First-principles data

Q: What does DFT (r2SCAN) give for the (110) surface of GeO2 in I4/m?
A: The surface energy is 0.57 J/m2.

Q: What does DFT (r2SCAN) give for the Cs4Zn3CrO8(112) surface in P-4 (no spin)?
A: The surface energy is 0.36 J/m2.

Q: What does DFT (r2SCAN) give for the B2 TiRe(310) surface?
A: The surface energy is 3.03 J/m2.

Q: What does DFT (r2SCAN) give for the Mn6AlGe(113) surface in P4/mmm?
A: The surface energy is 1.71 J/m2.

Task: estimate the DFT (r2SCAN) result for the GeNbO4(110) surface in I41md.
Answer: surface energy 0.62 J/m2

Task: estimate the DFT (r2SCAN) result for the hexagonal bismuth(III) phosphate(10-12) surface in P3121 (remark: perhaps lowered by a distortion).
Answer: surface energy 0.65 J/m2

Task: estimate the r2SCAN+rVV10 result for the V3Tc3MnRu(21-31) surface in R-3m.
Answer: surface energy 3.47 J/m2

Q: What does r2SCAN+rVV10 give for the NaZnBi(301) surface in Pnma?
A: The surface energy is 0.50 J/m2.

Task: estimate the DFT (r2SCAN) result for the MnBe2(111) surface in Fd-3m.
Answer: surface energy 2.48 J/m2

Task: estimate the r2SCAN+U result for the CuNi9O10(2-21) surface in P-1.
Answer: surface energy 1.07 J/m2

Q: What does DFT (r2SCAN) give for the (10-10) surface of Hg3Cd4Te6I2 in P3m1?
A: The surface energy is 0.17 J/m2.

Q: What does r2SCAN+D4 give for the tungsten diiodide dioxide(110) surface in I4/m?
A: The surface energy is 0.06 J/m2.

Task: estimate the DFT (r2SCAN) result for the Mn2Fe5(101) surface in P-1.
Answer: surface energy 2.29 J/m2

Q: What does DFT (PBEsol) give for the (11-22) surface of Zr3O in P6222?
A: The surface energy is 1.97 J/m2.

Task: estimate the r2SCAN+rVV10 result for the Cs4Cd5PdS8(130) surface in C2 (remark: may be polar).
Answer: surface energy 0.44 J/m2

Q: What does DFT (r2SCAN) give for the (100) surface of Ge3N4 in P-43m?
A: The surface energy is 1.47 J/m2.

Task: estimate the DFT (r2SCAN) result for the Mn2Al2O7(10-1) surface in P2/m.
Answer: surface energy 1.22 J/m2

Q: What does DFT (r2SCAN) give for the barium titanium sulfide(21-30) surface in P63cm?
A: The surface energy is 0.42 J/m2.

Task: estimate the DFT (r2SCAN) result for the TcTe2O6(001) surface in P-421m (remark: may be polar).
Answer: surface energy 0.79 J/m2

Q: What does r2SCAN+U give for the NaFe2CrOF8(001) surface in Pnma?
A: The surface energy is 0.80 J/m2.

Q: What does DFT (r2SCAN) give for the (011) surface of ScGaAl2O6 in Pna21?
A: The surface energy is 1.43 J/m2.

Q: What does DFT (r2SCAN) give for the (0001) surface of Co4Ni in P63/mmc?
A: The surface energy is 2.26 J/m2.

Task: estimate the r2SCAN+U result for the FeScO3(10-10) surface in P63/mmc.
Answer: surface energy 1.28 J/m2

Q: What does DFT (r2SCAN) give for the Fe5Co2Al7(102) surface in P2/m?
A: The surface energy is 2.35 J/m2.

Q: What does DFT (r2SCAN) give for the NaBaMnTaO6(211) surface in F-43m?
A: The surface energy is 1.14 J/m2.

Q: What does DFT (r2SCAN) give for the (10-11) surface of Ta6Ni7Sn7 in R3 (no spin)?
A: The surface energy is 1.85 J/m2.

Task: estimate the DFT (r2SCAN) result for the (01-12) surface of LiNbO3-type FeInO3 in R3c.
Answer: surface energy 1.27 J/m2

Q: What does DFT (r2SCAN) give for the Be4Ni3Al5O16(111) surface in C2/m?
A: The surface energy is 1.30 J/m2.

Q: What does r2SCAN+rVV10 give for the LiMnAs(101) surface in P4/nmm?
A: The surface energy is 0.73 J/m2.

Task: estimate the DFT (r2SCAN) result for the (110) surface of (NH4)5KTa6Cl20 in Cm.
Answer: surface energy 0.12 J/m2

Q: What does r2SCAN+rVV10 give for the LiZn2ScS4(11-20) surface in P3m1?
A: The surface energy is 0.87 J/m2.

Task: estimate the DFT (r2SCAN) result for the FeNiSbAs(110) surface in Pmn21.
Answer: surface energy 0.86 J/m2